[GGA-PBEsol] Ti2WMn2C2 in I4/mmm: volume = 11.2 Å³ per atom
[HSE06 hybrid DFT] Na3LaOs2Si2O12 in C2: volume = 11.4 Å³ per atom